| compound | case | theory | result |
|---|---|---|---|
| the third transition state in the aqueous cleavage of the Ge-N bond of Ge(OH)3-NHGe(OH)3 (a cluster model of the oxidised surface of a nitride of Ge) by F⁻ | 3 further explicit waters, etchant at 1 mol/L, associative path; at this point: H transfer | B3LYP-D4/C-PCM | Ge-N distance (bond to the leaving group) 2.125 Å; magnitude of the imaginary frequency 431 cm-1 |
| the intermediate in the aqueous cleavage of the Ge-N bond of Ge(OH)3-NHGe(OH)3 (a cluster model of the oxidised surface of a nitride of Ge) by HCl | 3 further explicit waters, etchant at 1 mol/L, its parts already together, associative path; at this point: adduct | B3LYP-D4/C-PCM | Ge-N distance (bond to the leaving group) 2.038 Å; Ge-Cl distance (new bond) 2.354 Å; angle between the new bond and the bond to the leaving group 179 degrees |
| gaseous Ge(NCO)4 | name: tetrakis(isocyanato)germane | ωB97X-D3(BJ) | Ge-N distance (center to ligand) 1.799 Å; smallest N-Ge-N angle 109 degrees; largest N-Ge-N angle 110 degrees |
| the first intermediate in the aqueous cleavage of the Ge-N bond of Ge(OH)3-NH2 (a cluster model of the oxidised surface of a nitride of Ge) by HF2⁻ | 3 further explicit waters, etchant at 1 mol/L, associative path; at this point: adduct | B3LYP-D4/C-PCM | Ge-N distance (bond to the leaving group) 2.047 Å; Ge-F distance (new bond) 1.881 Å; angle between the new bond and the bond to the leaving group 177 degrees |
| second transition state in the aqueous cleavage of the Ge-N bond of Ge(OH)3-NH2 (a cluster model of the oxidised surface of a nitride of Ge) by H3PO4 | 3 further explicit waters, etchant at 1 mol/L, associative path; at this point: Ge-N breaks | B3LYP-D4/C-PCM | Ge-N distance (bond to the leaving group) 3.002 Å; magnitude of the imaginary frequency 143 cm-1 |
| gaseous Ge(NMe2)(OH)3 | - | PBE0-D3(BJ) | Ge-N distance (centre to ligand) 1.796 Å; Ge-O distance (centre to ligand) 1.765 Å; intrinsic atomic orbital charge on the central Ge 1.60 e; Bader charge on the central Ge 2.42 e |
| third intermediate in the aqueous cleavage of the Ge-N bond of Ge(OH)3-NH2 (a cluster model of the oxidised surface of a nitride of Ge) by H2O2 (keeping its O-O bond) | 3 further explicit waters, etchant at 1 mol/L, associative path; at this point: adduct | B3LYP-D4/C-PCM | Ge-N distance (bond to the leaving group) 2.045 Å |
| first transition state in the aqueous cleavage of the Ge-N bond of Ge(OH)3-NHGe(OH)3 (a cluster model of the oxidised surface of a nitride of Ge) by HF with H3O⁺ | 3 further explicit waters, etchant at 1 mol/L, its parts already together, associative path; at this point: Ge-F forms | B3LYP-D4/C-PCM | Ge-N distance (bond to the leaving group) 1.948 Å; magnitude of the imaginary frequency 92 cm-1; Ge-F distance (forming bond) 2.572 Å; angle between the forming bond and the bond to the leaving group 73 degrees |
| third transition state in the aqueous cleavage of the Ge-N bond of Ge(OH)3-NH2 (a cluster model of the oxidised surface of a nitride of Ge) by F⁻ | 3 further explicit waters, etchant at 1 mol/L, associative path; at this point: H transfer | B3LYP-D4/C-PCM | Ge-N distance (bond to the leaving group) 2.071 Å; magnitude of the imaginary frequency 677 cm-1 |
| the first intermediate in the aqueous cleavage of the Ge-N bond of Ge(OH)3-NHGe(OH)3 (a cluster model of the oxidised surface of a nitride of Ge) by F⁻ | 3 further explicit waters, etchant at 1 mol/L, associative path; at this point: adduct | B3LYP-D4/C-PCM | Ge-N distance (bond to the leaving group) 1.865 Å; Ge-F distance (new bond) 1.911 Å; angle between the new bond and the bond to the leaving group 89 degrees |
| gaseous Ge(NHtBu)4 | - | PBE0-D3(BJ) | Ge-N distance (centre to ligand) 1.830 Å; intrinsic atomic orbital charge on the central Ge 1.31 e; Bader charge on the central Ge 2.22 e |
| fourth transition state in the aqueous cleavage of the Ge-N bond of Ge(OH)3-NHGeH3 (a cluster model of germanium oxynitride) by F⁻ | 3 further explicit waters, etchant at 1 mol/L, associative path; at this point: Ge-N breaks | B3LYP-D4/C-PCM | Ge-N distance (bond to the leaving group) 2.904 Å; magnitude of the imaginary frequency 85 cm-1 |